DFT results

Task: estimate the r²SCAN on HSE06 geometries result for nitrogen at the oxygen position in wurtzite ZnO (charge 0, spin 1/2, about Cs symmetry, nucleus: O with 4 Zn at 1.96 to 1.98 Å, 3.27 Å from the atom with the most spin, mean of 2 alike) (remark: its structure isn't quite that of the measured centre; in a test radical the isotropic part was over 25% off the all-electron value).
Answer: isotropic ¹⁷O hyperfine coupling a 1.11 MHz and axial ¹⁷O hyperfine coupling b (A∥ = a + 2b) -1.19 MHz

Q: What does transition-state theory on r²SCAN+rVV10 give for the reaction O-SiH3* + H2O2 → O-SiH2(OOH)* + H2 (co-reactant's ligand exchange; following O-H* + SiH3(NiPr2) → O-SiH3* + HNiPr2; the grafted Si is bonded to one O of the surface) on α-cristobalite SiO$_2$(101) with single silanols (one OH per surface Si) at 4.9 per nm² (periodic surface cell, 1.63 nm²) (remark: this method missed its lab check on barriers; a lower path may exist)?
A: The log10 of the rate constant of crossing the barrier in s⁻¹ (from the adsorbed state, 300 °C) is 1.5 and the log10 of the rate constant of crossing the barrier in s⁻¹ (from the adsorbed state, 400 °C) is 2.9.

Task: estimate the ωB97M-V/SMD//B3LYP-D4 result for HF$_2$⁻-induced splitting of Si(GeH$_3$)(OH)$_2$-GeH$_3$ (SiGe model cluster) at its Si–Ge bond under aqueous conditions (no further explicit waters, etchant at 1 mol/L, associative path) (remark: this method missed its lab check; the change with temperature is unreliable; with so few waters the separated reactants lie too high, so the etchant seems too reactive; ωB97M-V's barriers for Ge and SiGe are far above those from measured etch rates).
Answer: Gibbs energy barrier at 80 °C (largest rise from the reactants or any minimum reached first) 39.3 kJ/mol and log10 of the Eyring rate per bond in s⁻¹ (80 °C, 1 mol/L of etchant) 7.1

Task: estimate the DD-PBE0 on HSE06 geometries result for nitrogen at the oxygen position next to an indium vacancy defect in InGaZnO$_4$ (space group P2/m, No. 10) (row-ordered Ga/Zn, charge state 0, S = 1, at the In site coordinated by 6 O (average 2.19 Å) and the O site coordinated by 1 Ga and 3 In (average 2.15 Å), approximately C1 symmetry) (remark: such values missed their lab check; not corrected for spin contamination; values under 150 MHz may be the supercell's).
Answer: zero-field splitting D (spin-spin part only) 34114 MHz and size of the zero-field splitting E (spin-spin part only) 111 MHz